Crystal, Case, Theory, Remark, Result
interstitial H2O (molecular or as 2 OH) in low-density amorphous InGaZnO4 (ρ = 5.53 g/cm³), "at a site beside a void where it rests at charge 0 as two hydroxyls, with O bonded to Ga at 1.94 Å, In at 2.27 Å, and O bonded to Zn at 1.94 Å, In at 2.09 Å, Fermi level at the conduction band minimum, against water vapour", r2SCAN, "a learned potential made the glass; not checked against measurements, and a related check on crystals missed; without dispersion; one site in one model", ΔE_f (charge 0) -1.62 eV
single N-for-O substitution in an amorphous oxide with cation composition In:Ga:Zn = 3:1:1, "O site with Ga–O = 2.00 Å and In–O = 2.19, 2.32, 2.34 Å before defect formation, E_F = E_CBM, chemical potentials from ½N2 and ½O2", DD-PBE0, "a learned potential made the glass; not checked against measurements, and a related check on crystals missed; a single hole may be bound too weakly; one site in one model", ΔE_f (charge 0) 5.04 eV
self-trapped holes (a peroxide at charge +2) in amorphous Ga-Zn oxide (Ga:Zn = 2:1), "on atoms within a few Å of an O site at the top of the valence band, originally bonded to Ga at 1.82 Å, Zn at 1.90 Å, Zn at 1.94 Å, Fermi level at the conduction band minimum, against the perfect film", r2SCAN, "a learned potential made the glass; not checked against measurements, and a related check on crystals missed; a single hole may be bound too weakly; one site in one model; a lower form of another sort isn't counted; the holes would rather be in the valence band", ΔE_f (charge +1) 2.39 eV
Rh(cyclo[C(CHCH3)CHCHCHCH]) adsorbed on Rh(111) precovered with 3.0 I per nm², simulation cell of 1.01 nm² in the surface plane, RPBE//rev-vdW-DF2, the same calculation in rev-vdW-DF2 missed its lab check on clean surfaces, formation energy referenced to solid Rh and gas-phase CH4 and H2 9.00 eV; change in adsorption energy relative to the clean surface (positive = weaker binding) 0.28 eV
Ir(CH3C(O)CC(CH3)O)(acac)2 adsorbed on Ir(111) precovered with 23.6 B per nm², "1.61 nm² cell, acac: acetylacetonate", rev-vdW-DF2, "this method missed its lab check on clean surfaces; the surface itself rearranges; the layer rearranges into a higher form than its reference, and a lower one may exist; the search may have missed a lower arrangement of the layer", "energy of formation from Ir(s), CH4(g), H2O(g) and H2(g) 13.14 eV; change in adsorption energy relative to the clean surface (positive = weaker binding) -1.51 eV"
interstitial Cl in amorphous Ga-Zn oxide (Ga:Zn = 1:2), "at a site where it rests at charge -1 as a chloride ion, with Cl bonded to Zn at 2.34 Å, Zn at 2.39 Å, Zn at 2.55 Å, Fermi level at the conduction band minimum, against ½Cl2", HSE06 (relaxed in HSE06), a learned potential made the glass; not checked against measurements; one site in one model, ΔE_f (charge -1) -1.29 eV
atomic O adsorbed on Ru(0001) precovered with 13.8 O per nm², 1.02 nm² cell, optB88-vdW//rev-vdW-DF2, the same calculation in rev-vdW-DF2 missed its lab check on clean surfaces, formation energy relative to H2O(g) and H2(g) 1.08 eV; change in adsorption energy relative to the clean surface (positive = weaker binding) 1.77 eV
Al(dmap)(CH3) adsorbed on Ni(111), dmap: 1-dimethylamino-2-propoxide, rev-vdW-DF2, this method missed its lab check, "formation energy referenced to solid Al and gas-phase CH4, H2O, NH3 and H2 1.83 eV"
atomic H adsorbed on Si-terminated tetragonal MoSi2(112) precovered with 2.4 N(CH3)2 per nm², simulation cell of 1.24 nm² in the surface plane, RPBE//rev-vdW-DF2, the same calculation in rev-vdW-DF2 missed its lab check on clean surfaces, ΔE_f (vs. H2(g)) -0.35 eV; change in adsorption energy relative to the clean surface (positive = weaker binding) 0.13 eV
OH on the Al/Co-terminated (110) surface of CoAl, -, r²SCAN+rVV10//rev-vdW-DF2, the same calculation in rev-vdW-DF2 missed its lab check; the slab's lower magnetic state isn't used, formation energy relative to H2O(g) and H2(g) -1.08 eV
iPr-amd adsorbed on Si-terminated CoSi2(111), "iPr-amd: N,N'-diisopropylacetamidinate", r²SCAN+rVV10//rev-vdW-DF2, the same calculation in rev-vdW-DF2 missed its lab check, "reaction energy to form it from the gases CH4, NH3 and H2 5.83 eV"
SiHOH/Mo(110), -, r²SCAN+rVV10//rev-vdW-DF2, the same calculation in rev-vdW-DF2 missed its lab check, "reaction energy to form it from the gases H2O, SiH4 and H2 -2.83 eV"
H_i near the a-ZrO2/a-Al2O3 interface, "host a-ZrO2, depth from interface 2: 5.8 Å, bonded neighbors: 1 O at q = +1, 2 Zr at q = -1, Fermi level: VBM of a-ZrO2, reservoir: H2 molecules", HISS, one site in one model; not checked against measurements, "ΔE_f, charge state +1 -4.31 eV; ΔE_f, charge state -1 4.97 eV"
single F-for-O substitution in an amorphous oxide with cation composition In:Ga:Zn = 2:1:2, "O site with Zn–O = 2.01 Å and In–O = 2.08, 2.19, 2.24 Å before defect formation, E_F = E_CBM, chemical potentials from ½F2 and ½O2", HSE06, a learned potential made the glass; not checked against measurements; one site in one model, ΔE_f (charge +1) -0.56 eV
SiClN(CH3)2 adsorbed on Si-terminated C54-TiSi2(111), -, rev-vdW-DF2, this method missed its lab check, "formation energy with respect to gaseous CH4, NH3, SiH4, HCl and H2 -0.20 eV"
Al(CH3)3Cl/Cu(111), -, r²SCAN+rVV10//rev-vdW-DF2, the same calculation in rev-vdW-DF2 missed its lab check, "energy of formation from Al(s), CH4(g), HCl(g) and H2(g) 0.00 eV"
single F-for-O substitution in an amorphous oxide with cation composition In:Ga:Zn = 3:1:2, "mean over sites, E_F = E_CBM, vs. ½F2 and ½O2", HISS, "a learned potential made the glass; not checked against measurements; some sites trap no further electrons; some of its traps are shallow in r2SCAN, and may ionise in a larger cell", ΔE_f (charge -1) 0.52 eV
Mo(NH3)(OH) adsorbed on Mo/N-terminated β-Mo2N(001), -, RPBE//rev-vdW-DF2, the same calculation in rev-vdW-DF2 missed its lab check, "energy of formation from Mo(s), NH3(g), H2O(g) and H2(g) 0.08 eV"
N on O's site in amorphous In-Zn oxide (In:Zn = 1:1), "at an O site originally bonded to Zn at 1.93 Å, Zn at 1.95 Å, In at 2.05 Å, Zn at 2.18 Å, Fermi level at the conduction band minimum, against ½N2 and ½O2", HSE06, "a learned potential made the glass; not checked against measurements, and a related check on crystals missed; a single hole may be bound too weakly; one site in one model", ΔE_f (charge 0) 4.83 eV
SiH2 on a NiSi(010) surface terminated by both Ni and Si atoms (indexed with b < a < c), -, rev-vdW-DF2, this method missed its lab check, formation energy relative to SiH4(g) and H2(g) -1.14 eV
O2 molecule at an interstitial site in amorphous InGaZnO with an In:Ga:Zn ratio of 10:1:1, "relative to O2 in the gas phase, Fermi level at the CBM, averaged over positions next to voids", HSE06, "a learned potential made the glass; not checked against measurements, and a related check on crystals missed; without dispersion", ΔE_f (charge 0) 1.25 eV; ΔE_f (charge -1) 0.92 eV; ΔE_f (charge -2) 0.53 eV
Ga vacancy near the interface of Al2O3 on GaN(0001), "6.1 Å into the GaN from interface 1, the Ga face, (0001), of GaN against Al2O3, at a site bonded to 4 N, Fermi level at the VBM of GaN, against α-Ga", HSE06, one site in one model; the defect moves or rebonds away from this site; not converged with the cell's size; a hybrid's energy for a metal is a doubtful reference; not checked against measurements, "ΔE_f, charge state +4 4.56 eV; ΔE_f, charge state +3 4.83 eV; ΔE_f, charge state +2 5.82 eV"
F on O's site in amorphous In-Ga-Zn oxide (In:Ga:Zn = 1:2:1), "at an O site originally bonded to Ga at 1.84 Å, Zn at 1.92 Å, In at 2.10 Å, Fermi level at the conduction band minimum, against ½F2 and ½O2", DD-PBE0, a learned potential made the glass; not checked against measurements; one site in one model, ΔE_f (charge +1) -0.06 eV; ΔE_f (charge -1) 0.00 eV
adsorbed Ta(HF)(NH) species on the N-terminated (10-11) facet of ε-phase TaN, -, RPBE//rev-vdW-DF2, "the same calculation in rev-vdW-DF2 missed its lab check; some starts fell apart, so it may be short-lived", "energy of formation from Ta(s), HF(g), NH3(g) and H2(g) -0.40 eV"